{"formula": "rutile germanium(IV) oxide", "sg": "P4_2/mnm", "case": "Nb_Ge, net magnetization 0 μB (q = +1), 1 μB (q = 0)", "xc": "DD-r2SCAN", "remark": "such values missed their lab check", "emission width at 0 K (electron capture at charge +1) [eV]": 0.59, "emission width at 0 K (hole capture at charge 0) [eV]": 0.59}
{"formula": "(CH3)3CNH2(ad) → CH3C(CH2)(CH3)NH2(ad) + H(ad) on Cp/Mo(110) (Cp precoverage 2.3 × 10¹⁴ cm⁻²)", "case": "supercell area of 1.75 nm²", "xc": "RPBE//rev-vdW-DF2", "remark": "the reactant is unbound in this method, so this means little", "activation barrier from the adsorbed reactant [eV]": 1.03}
{"formula": "MoO2I on the Mo/Si-terminated (110) surface of tetragonal MoSi2", "xc": "optB88-vdW//rev-vdW-DF2", "remark": "the same calculation in rev-vdW-DF2 missed its lab check", "adsorption energy (negative if bound) [eV]": -4.87, "formation energy (against Mo(s), HI(g), H2O(g) and H2(g)) [eV]": -3.43}
{"formula": "the reaction SiCl4* → SiCl3* + Cl* on Ni-terminated δ-Ni2Si(100) (axes b < a < c) precovered with 5.7 CO per nm²", "case": "1.05 nm² cell", "xc": "r2SCAN+rVV10//rev-vdW-DF2", "remark": "the same calculation in rev-vdW-DF2 missed its lab check on clean surfaces' barriers; the layer rearranges into a higher form than its reference, and a lower one may exist; any barrier to entering the layer is left out", "energy of the transition state relative to the gas-phase reactant [eV]": 0.07}
{"formula": "a-InZnO (In:Zn = 2:1)", "case": "O atom (bonded to 1 In and 3 Zn; 2.98 Å from the defect) at an O vacancy holding one H (charge +1; as H on metal; the missing O was bonded to 1 In and 2 Zn; nearest metals Zn at 1.9 Å, In at 1.9 Å, Zn at 2.4 Å, In at 3.4 Å and In at 3.5 Å)", "xc": "LAK on r2SCAN geometries", "remark": "such values missed their lab check; a learned potential made the glass", "quadrupole coupling C_Q of ¹⁷O [MHz]": -2.86}
{"formula": "Nb2O5 glass", "case": "one triplet O2 molecule", "xc": "transition-state theory on PBE0-D3(BJ) on r2SCAN+rVV10 geometries", "remark": "not checked against measurements; a learned potential made the glass; the search can miss sites where the gas takes an electron or reacts; uncertain by an order of magnitude or more; a real film may be far more permeable; in some cells what the saddle joins is unconfirmed, or the top is approximate, as no saddle converged, or a lower path may be missing", "log10 of the permeability in mol/(m s Pa) (dilute gas, 25 °C, median over 5 cells)": -44.7, "log10 of the permeability in mol/(m s Pa) (dilute gas, 200 °C, median over 5 cells)": -34.0, "log10 of the permeability in mol/(m s Pa) (dilute gas, 400 °C, median over 5 cells)": -28.5}
{"formula": "low-cristobalite SiO2 (101) facet terminated by single silanols at 4.9/nm²", "case": "Si atom (in a molecule with no bond to the surface; bonded to 3 O and C) of intact adsorbed Si(nPr)(OMe)3, adsorbed at a surface density of 0.61 × 10¹⁴ per cm²", "xc": "r2SCAN ΔSCF on r2SCAN+rVV10 geometries", "remark": "not checked against measurements", "core-level Si 2p3/2 binding-energy shift (relative to Si bonded to 3 O and C in gaseous Si(nPr)(OMe)3) [eV]": 0.96, "initial-state part of the Si 2p3/2 shift (relative to Si bonded to 3 O and C in gaseous Si(nPr)(OMe)3) [eV]": 1.62, "final-state (screening) part of the Si 2p3/2 shift (relative to Si bonded to 3 O and C in gaseous Si(nPr)(OMe)3) [eV]": -0.66}
{"formula": "near-interface O vacancy complexed with 2 H atoms at a-SiO2/β-Ga2O3(-201)", "case": "at a depth of 1.0 Å inside the β-Ga2O3, measured from interface 1", "xc": "DFT (r2SCAN)", "remark": "one site in one model; includes a wider rearrangement of the stack; its depth differs with its charge; not checked against measurements", "binding energy (positive if bound) relative to 2 separate atoms of interstitial H 5.9 Å into the amorphous SiO2 (Fermi level at mid-gap of β-Ga2O3) [eV]": 0.15}
{"formula": "CoSi2(111) without adsorbates, its outer trilayer consisting of one Co plane between two Si planes", "case": "Si atom (bonded to 4 I, and to Si of the surface) of intact adsorbed SiI4, adsorbed at a surface density of 0.91 × 10¹⁴ per cm²", "xc": "r2SCAN+rVV10", "remark": "at best metastable, as a reacted form is lower", "shortest bond length Si-I [Å]": 2.52, "longest bond length Si-I [Å]": 2.81, "bond length Si-Si (to the surface) [Å]": 2.43, "height above the adsorbate-free surface's top heavy atom [Å]": 2.4}
{"formula": "atomic Si adsorbed on Si-terminated Mo3Si(110) precovered with 8.9 Si per nm²", "case": "supercell area of 1.35 nm²", "xc": "optB88-vdW//rev-vdW-DF2", "remark": "the same calculation in rev-vdW-DF2 missed its lab check on clean surfaces", "formation energy (against SiH4(g) and H2(g)) [eV]": -0.09, "change in adsorption energy from the clean surface (positive if weaker) [eV]": 0.29}
{"formula": "wurtzite aluminium nitride", "sg": "P6_3mc", "case": "Sc_Al–Zr_Al complex, charge 0, spin 1/2, about C1 symmetry, nucleus: Zr with 4 N at 2.04 to 2.12 Å, part of the defect and with the most spin", "xc": "hybrid DFT (HSE06)", "remark": "not checked against measurements", "quadrupole coupling eQVzz/h of ⁹¹Zr [MHz]": 33.2, "field-gradient asymmetry η": 0.80}
{"formula": "gas-phase abstraction Pt(MeCp)(CH3)3 + O → Pt(MeCp)(CH2)(CH3)2 + OH", "xc": "ωB97M-V//ωB97X-D3(BJ)", "remark": "this method missed its lab check on activation energies", "activation enthalpy at 298 K (from separated reactants, triplet path) [kJ/mol]": -3.6}
{"formula": "4H-carborundum", "case": "B_Si–Mg_Si complex, 4H polytype, charge 0, spin 3/2, on the quasi-cubic site of Si and the quasi-cubic site of Si, about C1 symmetry, nucleus: Si with 4 C at 1.85 to 1.88 Å, 5.08 Å from the atom with the most spin", "xc": "hybrid DFT (HSE06)", "remark": "the ground state is unsure; the isotropic part lacks core polarization", "isotropic ²⁹Si hyperfine coupling a [MHz]": 10.1, "axial ²⁹Si hyperfine coupling b (A∥ = a + 2b) [MHz]": -0.35}
{"formula": "sapphire (aluminum(III) oxide)", "case": "C_Al–Va_O complex, M_tot = 0 μ_B at q = +1, M_tot = 1 μ_B at q = 0, metastable state at q = 0", "xc": "DD-r2SCAN", "remark": "one charge is never the lowest (negative U); such values missed their lab check", "vertical emission energy if radiative (electron capture at charge +1) [eV]": 2.72, "vertical photoionization energy (electron release from charge 0) [eV]": 6.19, "vertical emission energy if radiative (hole capture at charge 0) [eV]": 3.96, "vertical photoionization energy (hole release from charge +1) [eV]": 7.43}
{"formula": "second transition state in the aqueous cleavage of the Si-O bond of Si(OH)3-OAs(OH)2 (a cluster model of arsenic-doped oxide) by F⁻ with NH4⁺", "case": "3 further explicit waters, etchant at 1 mol/L, its parts already together, associative path; at this point: Si-O breaks", "xc": "ωB97M-V/SMD//B3LYP-D4", "Si-O Wiberg bond order (bond to the leaving group)": 0.25, "intrinsic atomic orbital charge on the central Si [e]": 1.91, "intrinsic atomic orbital charge on the leaving O [e]": -0.94}
{"formula": "HfO2/SiO2 on strained Si0.75Ge0.25(001) lattice-matched in plane to Si", "case": "Hf atom (bonded to 8 O at 2.08 to 2.46 Å; 2.1 Å into the amorphous HfO2 from the SiO2/HfO2 interface nearest the channel's upper face) in a stack", "xc": "PBEsol ΔSCF on HSE06 geometries", "remark": "atoms' shifts narrowly missed their lab check; one small model of the interface; the alloy is an ordered stand-in; a final state kept from drawing electrons into an empty level; the frozen core made Hf's shifts 21% too large in test molecules", "core-level Hf 4f binding-energy shift (relative to the mean line inside the amorphous HfO2) [eV]": 0.33, "initial-state part of the Hf 4f shift (relative to the mean line inside the amorphous HfO2) [eV]": 0.33, "final-state (screening) part of the Hf 4f shift (relative to the mean line inside the amorphous HfO2) [eV]": 0.00}